Computed values

Compound & System & Theory & Remark & Result \\
\hline
amorphous In-Ga-Zn oxide (In:Ga:Zn = 2:1:2) & O atom (bonded to 2 In and 2 Zn; to 1 In and 2 Zn without the defect; 2.72 Å from the defect) at interstitial H (charge -1; as H on metal; nearest metals Zn at 1.7 Å, Zn at 1.7 Å, In at 3.2 Å, In at 3.2 Å and Zn at 3.5 Å) & HSE06 on r2SCAN geometries & such values missed their lab check; a learned potential made the glass; usually not the lowest form at this charge & NQCC C_Q for ¹⁷O -2.12 MHz \\
amorphous In-Ga-Zn oxide (In:Ga:Zn = 1:1:4) & O atom (bonded to 1 Ga and 2 Zn; 3.72 Å from the defect) at interstitial H (charge -1; as a hydroxyl; nearest metals Ga at 2.5 Å, Zn at 2.6 Å, Zn at 2.6 Å, Zn at 2.9 Å and Ga at 2.9 Å) & HSE06 on r2SCAN geometries & such values missed their lab check; a learned potential made the glass; it may ionize in a larger cell; metals trap two of the electrons, and in HSE06 such forms are almost never as stable as charge +1 & NQCC C_Q for ¹⁷O 4.38 MHz \\
In-Ga-O in the amorphous phase (In:Ga at. ratio 3:1) & O atom (bonded to 4 In; to 3 In without the defect; 3.57 Å from the defect) at interstitial H (charge -1; as H on metal; nearest metals In at 1.8 Å, In at 2.1 Å, In at 2.3 Å, In at 2.8 Å and In at 3.5 Å) & HSE06 on r2SCAN geometries & such values missed their lab check; a learned potential made the glass; usually not the lowest form at this charge & NQCC C_Q for ¹⁷O 2.67 MHz \\
In-Zn-O in the amorphous phase (In:Zn at. ratio 1:3) & O atom (bonded to 4 Zn; 3.84 Å from the defect) at an O vacancy with one H 2.4 Å away (charge -1; as H on metal; the missing O was bonded to 1 In and 3 Zn; the metals nearest to the vacant site are In at 1.7 Å, Zn at 1.8 Å, Zn at 2.0 Å, Zn at 2.3 Å and In at 3.3 Å) & r2SCAN & such values missed their lab check; a learned potential made the glass; it may ionize in a larger cell; metals trap two of the electrons, and in HSE06 such forms are almost never as stable as charge +1 & NQCC C_Q for ¹⁷O 3.68 MHz; quadrupolar asymmetry 0.40 \\
non-crystalline In–Ga–Zn oxide with [In]:[Ga]:[Zn] = 1:1:2 & O atom (bonded to 2 In and 1 Zn; to 3 In without the defect; 2.96 Å from the defect) at interstitial H (charge -1; as H on metal; nearest metals Zn at 1.6 Å, Ga at 1.8 Å, Zn at 2.9 Å, Ga at 3.0 Å and Ga at 3.3 Å) & r2SCAN & such values missed their lab check; a learned potential made the glass; usually not the lowest form at this charge; includes a lasting rearrangement of the glass & NQCC C_Q for ¹⁷O 5.05 MHz; quadrupolar asymmetry 0.67 \\
amorphous Ga-Zn oxide (Ga:Zn = 5:1) & O atom (bonded to 3 Ga and 1 Zn; to 2 Ga and 2 Zn without the defect; 3.26 Å from the defect) at interstitial H (charge -1; as a hydroxyl; nearest metals Ga at 2.3 Å, Ga at 2.4 Å, Ga at 2.4 Å, Zn at 2.7 Å and Ga at 3.1 Å) & LAK on r2SCAN geometries & such values missed their lab check; a learned potential made the glass; metals trap two of the electrons; includes a lasting rearrangement of the glass & NQCC C_Q for ¹⁷O -3.53 MHz \\
amorphous In-Ga-Zn oxide (In:Ga:Zn = 2:3:1) & O atom (of a hydroxyl; neighbours Ga at 2.10 Å (which has 6 O), In at 2.29 Å (6 O), Zn at 2.32 Å (5 O); H at 0.989 Å; 0.99 Å from the defect) at interstitial H (charge +1; as a hydroxyl; nearest metals Ga at 2.5 Å, Zn at 2.6 Å, Zn at 2.8 Å, In at 2.9 Å and In at 2.9 Å) & HSE06 on r2SCAN geometries & such values missed their lab check; a learned potential made the glass & NQCC C_Q for ¹⁷O -5.03 MHz; quadrupolar asymmetry 0.34 \\
Ga-Zn-O in the amorphous phase (Ga:Zn at. ratio 1:5) & O atom (bonded to 3 Ga at 1.86 to 2.11 Å), defect-free, quenched sample 6 & r2SCAN with semicore states & such values missed their lab check; a learned potential made the glass & NQCC C_Q for ¹⁷O 3.92 MHz \\
amorphous In-Zn oxide (In:Zn = 1:5) & O atom (bonded to 4 Zn; 3.22 Å from the defect) at interstitial H (charge +1; as a hydroxyl; nearest metals In at 2.5 Å, Zn at 2.5 Å, Zn at 2.6 Å, Zn at 2.8 Å and Zn at 2.8 Å) & r2SCAN & such values missed their lab check; a learned potential made the glass; includes a lasting rearrangement of the glass & NQCC C_Q for ¹⁷O -1.00 MHz; quadrupolar asymmetry 0.77 \\
In-Ga-O in the amorphous phase (In:Ga at. ratio 2:1) & O atom (bonded to 3 In; 2.07 Å from the defect) at an O vacancy holding two H (charge +2; as one H on metal and a hydroxyl; the missing O was bonded to 4 In; nearest metals In at 2.1 Å, In at 2.2 Å, In at 2.5 Å, In at 2.6 Å and Ga at 3.6 Å) & LAK on r2SCAN geometries & such values missed their lab check; a learned potential made the glass & NQCC C_Q for ¹⁷O 5.51 MHz \\
amorphous InGaZnO$_{4}$ generated with a cooling rate of 270 K/ps & O atom (bonded to 2 In, 1 Ga and 1 Zn; to 1 In and 3 Zn without the defect; 2.76 Å from the defect) at an O vacancy with one H 3.5 Å away (charge -1; as H on metal; the missing O was bonded to 1 In and 3 Zn; the metals nearest to the vacant site are In at 1.6 Å, In at 1.8 Å, Zn at 2.0 Å, Zn at 3.6 Å and In at 3.9 Å) & LAK on r2SCAN geometries & such values missed their lab check; a learned potential made the glass; metals trap two of the electrons, and in HSE06 such forms are almost never as stable as charge +1; includes a lasting rearrangement of the glass & NQCC C_Q for ¹⁷O 2.87 MHz \\
amorphous In-Zn oxide (In:Zn = 1:2) & O atom (bonded to 3 In and 1 Zn; to 3 In and 2 Zn without the defect; 3.13 Å from the defect) at an O vacancy (charge 0; the missing O was bonded to 2 In and 2 Zn; nearest metals Zn at 2.1 Å, Zn at 2.2 Å, In at 2.3 Å, In at 2.6 Å and Zn at 3.3 Å) & LAK on r2SCAN geometries & such values missed their lab check; a learned potential made the glass & NQCC C_Q for ¹⁷O -1.47 MHz \\
amorphous In-Ga-Zn oxide (In:Ga:Zn = 1:3:6) & O atom (bonded to 1 Ga and 2 Zn; 2.82 Å from the defect) at an O vacancy (charge +2; the missing O was bonded to 2 Ga and 1 Zn; nearest metals Ga at 2.0 Å, Zn at 2.5 Å, Zn at 3.1 Å, Ga at 3.2 Å and Zn at 3.4 Å) & LAK on r2SCAN geometries & such values missed their lab check; a learned potential made the glass; includes a lasting rearrangement of the glass & NQCC C_Q for ¹⁷O 4.89 MHz \\
non-crystalline In–Ga–Zn oxide with [In]:[Ga]:[Zn] = 3:2:1 & O atom (bonded to 3 In and 1 Zn; 3.14 Å from the defect) at interstitial H (charge -1; as a hydroxyl; nearest metals Ga at 2.4 Å, Ga at 2.5 Å, In at 2.6 Å, In at 2.9 Å and Ga at 3.3 Å) & LAK on r2SCAN geometries & such values missed their lab check; a learned potential made the glass; metals trap two of the electrons, and in HSE06 such forms are almost never as stable as charge +1 & NQCC C_Q for ¹⁷O -2.13 MHz \\
In-Zn-O in the amorphous phase (In:Zn at. ratio 1:1) & O atom (bonded to 3 In; 2.93 Å from the defect) at interstitial H (charge +1; as a hydroxyl; nearest metals Zn at 2.5 Å, In at 2.6 Å, In at 2.6 Å, In at 2.7 Å and In at 3.1 Å) & r2SCAN & such values missed their lab check; a learned potential made the glass; includes a lasting rearrangement of the glass & NQCC C_Q for ¹⁷O 5.49 MHz; quadrupolar asymmetry 0.32 \\
Ga-Zn-O in the amorphous phase (Ga:Zn at. ratio 2:1) & O atom (bonded to 2 Ga and 1 Zn; 2.72 Å from the defect) at an O vacancy holding one H (charge +1; as H on metal; the missing O was bonded to 3 Ga; nearest metals Ga at 1.7 Å, Ga at 2.1 Å, Ga at 3.0 Å, Ga at 3.0 Å and Zn at 3.1 Å) & HSE06 on r2SCAN geometries & such values missed their lab check; a learned potential made the glass & NQCC C_Q for ¹⁷O 4.58 MHz \\
amorphous Ga$_{2}$O$_{3}$ (a-Ga$_{2}$O$_{3}$) & O atom (bonded to 3 Ga; 3.86 Å from the defect) at interstitial H (charge -1; as a hydroxyl; nearest metals Ga at 2.3 Å, Ga at 2.3 Å, Ga at 2.4 Å, Ga at 2.5 Å and Ga at 2.9 Å) & r2SCAN & such values missed their lab check; a learned potential made the glass; metals trap two of the electrons; includes a lasting rearrangement of the glass & NQCC C_Q for ¹⁷O 4.63 MHz; quadrupolar asymmetry 0.54 \\
amorphous In-Ga-Zn oxide (In:Ga:Zn = 1:4:1) & O atom (bonded to 1 In and 2 Ga; 3.80 Å from the defect) at an O vacancy holding one H (charge +1; as H on metal; the missing O was bonded to 1 In, 1 Ga and 1 Zn; nearest metals Ga at 1.9 Å, In at 2.1 Å, Zn at 2.2 Å, Ga at 3.5 Å and Zn at 3.6 Å) & LAK on r2SCAN geometries & such values missed their lab check; a learned potential made the glass & NQCC C_Q for ¹⁷O 4.35 MHz \\
amorphous In$_{2}$O$_{3}$ (a-In$_{2}$O$_{3}$) & O atom (bonded to 5 In at 2.22 to 2.52 Å), defect-free, quenched sample 6 & r2SCAN with semicore states & such values missed their lab check; a learned potential made the glass & NQCC C_Q for ¹⁷O -2.82 MHz \\
amorphous In-Ga-Zn oxide (In:Ga:Zn = 3:1:2) & O atom (bonded to 1 In, 1 Ga and 1 Zn; 3.88 Å from the defect) at interstitial H (charge -1; as a hydroxyl; nearest metals Ga at 2.3 Å, In at 2.6 Å, In at 2.8 Å, In at 2.8 Å and Ga at 3.0 Å) & r2SCAN & such values missed their lab check; a learned potential made the glass; it may ionize in a larger cell; metals trap two of the electrons, and in HSE06 such forms are almost never as stable as charge +1 & NQCC C_Q for ¹⁷O 4.78 MHz; quadrupolar asymmetry 0.22 \\
Ga-Zn-O in the amorphous phase (Ga:Zn at. ratio 1:1) & O atom (bonded to 1 Ga and 2 Zn at 1.79 to 1.94 Å), defect-free, quenched sample 6 & LAK on r2SCAN geometries & such values missed their lab check; a learned potential made the glass & NQCC C_Q for ¹⁷O 4.17 MHz \\
non-crystalline In–Ga–Zn oxide with [In]:[Ga]:[Zn] = 1:2:1 & O atom (bonded to 2 Ga and 1 Zn; to 2 Ga and 2 Zn without the defect; 2.67 Å from the defect) at an O vacancy holding two H (charge 0; as two H on metals; the missing O was bonded to 2 Ga and 1 Zn; nearest metals Ga at 1.7 Å, Zn at 2.6 Å, Ga at 2.6 Å, Ga at 3.1 Å and Ga at 3.1 Å) & r2SCAN & such values missed their lab check; a learned potential made the glass; includes a lasting rearrangement of the glass & NQCC C_Q for ¹⁷O -4.20 MHz; quadrupolar asymmetry 0.73 \\
In-Zn-O in the amorphous phase (In:Zn at. ratio 2:1) & O atom (bonded to 4 In; 2.56 Å from the defect) at an O vacancy holding two H (charge +2; as one H on metal and a hydroxyl; the missing O was bonded to 4 In; nearest metals In at 1.9 Å, In at 2.0 Å, In at 2.4 Å, In at 2.6 Å and In at 3.3 Å) & HSE06 on r2SCAN geometries & such values missed their lab check; a learned potential made the glass; includes a lasting rearrangement of the glass & NQCC C_Q for ¹⁷O 1.86 MHz \\
non-crystalline In–Ga–Zn oxide with [In]:[Ga]:[Zn] = 3:1:1 & O atom (bonded to 3 In; 2.95 Å from the defect) at an O vacancy (charge 0; the missing O was bonded to 3 In; nearest metals In at 1.7 Å, In at 1.9 Å, In at 2.0 Å, In at 3.6 Å and Zn at 3.7 Å) & HSE06 on r2SCAN geometries & such values missed their lab check; a learned potential made the glass & NQCC C_Q for ¹⁷O 3.71 MHz \\